Simulation summary

With PET-OMat-S (machine-learned potential), we obtain for SnCaS2 (#129) (started as Pmn21) a ΔE relative to P21/m of 0.08 meV/atom.